[PET-OMAD-S (machine-learned potential)] Pt₁₀MoTa₅ [Immm, No. 71]: Voigt–Reuss–Hill shear modulus = 111.8 GPa, E_VRH = 292.8 GPa, maximum zone-centre phonon frequency ω_max of the modelled cell = 221.1 cm^-1, mixing energy relative to Mo₃Pt₅ and Ta₃Pt₅ in the Cmmm structure = -50.04 meV/atom, Poisson's ratio (Voigt–Reuss–Hill average) = 0.309, longitudinal wave velocity of the polycrystalline aggregate = 4.529 km/s
[MACE-MPA-0 (machine-learned potential)] Pd₄CaSr₃P₄ [Pmm2, No. 25]: Voigt–Reuss–Hill shear modulus = 32.80 GPa, E_VRH = 85.82 GPa, maximum zone-centre phonon frequency ω_max of the modelled cell = 277.2 cm^-1, Poisson's ratio (Voigt–Reuss–Hill average) = 0.308, longitudinal wave velocity of the polycrystalline aggregate = 4.663 km/s, isotropic aggregate VS = 2.456 km/s